| Formula | Space group | Method | Remark | Formation energy per atom [eV per atom] |
|---|---|---|---|---|
| NbWTiC3 | #156 | GGA-PBEsol | - | 0.09 |
| ordered Mg0.5Cd0.5Se | #8 | r²SCAN+D3(BJ)-ATM | doubtful: it includes the strain energy of another functional's geometry | -1.10 |
| Nb2MoAl | #131 | LDA | - | -0.21 |
| ZnAlSbS | R3m | r²SCAN | - | -0.54 |
| Mo2NbIr | #131 | r²SCAN | - | -0.21 |
| MoTaNbAl9 | #42 | GAM | - | -0.35 |
| WC-type HfS | - | r²SCAN+rVV10 | - | -1.80 |
| MgRh2PtB | #123 | SevenNet-l3i5 (machine-learned potential) | - | -0.45 |